First-principles data

DFT (LDA) predicts that a neutral Ca-on-Pt antisite in CuPt3Ca2 (space group R-3m) (24-atom cell) has a N(E) within ~0.4 eV of EF of 0.435 states/eV per atom.

DFT (LDA) predicts that the (100) surface of Ti2WSi2 (space group P4/mbm) (9.7 Å film) (remark: doubtful: it includes the strain energy of another functional's geometry) has a surface formation energy of 3.0 J m-2.

HSE12s gives the (010) surface of Bi3AsSe3 (space group P21/m) (8.4 Å film) a calculated Eg of 0.9 eV.

B3LYP gives an As atom occupying a N lattice site in Y2CN2O2 (space group P-3m1) (1 in 18) a calculated largest spacing between adjacent energy levels near the Fermi level of 4.911 eV and a calculated occupied-unoccupied gap of 4.911 eV.

DFT (PBEsol) gives a neutral Ti monovacancy (site 2 of 2) in CrV2Ti2C5 (space group R3m) (40-atom cell) an average outward relaxation of the first-neighbor shell around the defect of 0.004 angstrom and a maximum host-atom displacement Δr_max of 0.191 angstrom.

DFT (PBEsol) gives a neutral H monovacancy (6-fold site) in a sheet of LaH2Cl (72-atom cell) an IP of 4.6 eV.

DFT (PBEsol) predicts that a Li atom occupying a Ge lattice site (3-fold site) in a sheet of ordered GeSe0.5Te0.5 (25% Li) has a vertical distance between the top and bottom atoms of 3.091 angstrom, a ⟨dNN⟩ (dopant site, 3-fold coordination) of 2.798 angstrom and a relative variation of the area per atom of -7.582 %.

DFT (LDA) gives a Sb atom occupying a Si lattice site (site 2 of 3) in Fe11Si5 (space group Pm-3m) (20% Sb) a N(E) within ~0.4 eV of EF of 0.925 states/eV per atom, a spin polarization around the Fermi energy of 12.34 %, a net spin magnetisation per cell of 12.54 Bohr magnetons and a max. atomic spin moment ms of 2.493 Bohr magnetons.

DFT (r2SCAN) predicts that a neutral In monovacancy in InCa3O (space group Pm-3m) (35-atom cell) has a N(E) within ~0.4 eV of EF of 0.426 states/eV per atom.

HISS gives Al substituting for Zn in Y2Co2Zn (space group P4/mbm) (1 in 6) (remark: doubtful: it relaxed to a cell whose proportions differ from the given one's by over 8%) a N(E) within ~0.4 eV of EF of 0.367 states/eV per atom, a spin polarization around the Fermi energy of 10.12 %, a net spin magnetisation per cell of 10.18 Bohr magnetons and a max. atomic spin moment ms of 1.781 Bohr magnetons.

HSE06+D3(BJ) predicts that a sheet of ordered ReS0.5Se0.5Te (space group P-1) (3 layers) has a conduction band minimum below the vacuum level of 3.9 eV.

hybrid DFT (HSE06) predicts that AlLuSi(1 0 0) (space group Cmcm) (7.9 Å film) has a calculated Eg of 0.0 eV.

DFT (r2SCAN) predicts that a neutral Si-on-Fe antisite in Fe2Si3 (space group P-3m1) (30-atom cell, Si-rich) (remark: doubtful: a missing or small moment may come from starting with too little spin, or none) has an E_f of 0.6 eV.

DFT (PBEsol) predicts that a neutral O monovacancy (site 4 of 4) in TiZr2GeO8 (space group P1) (36-atom cell, from the pure elements) has an E_f of 5.9 eV.

DFT (PBEsol) predicts that a neutral Zn-on-In antisite in In2ZnRh2 (space group P4/mbm) (30-atom cell) has a N(E) within ~0.4 eV of EF of 0.398 states/eV per atom.

r2SCAN+D3(BJ) gives a neutral I-on-Zn antisite in ZnSbI (space group Cmcm) (30-atom cell) (remark: doubtful) a net spin magnetisation per cell of 0.252 Bohr magnetons and a max. atomic spin moment ms of 0.042 Bohr magnetons.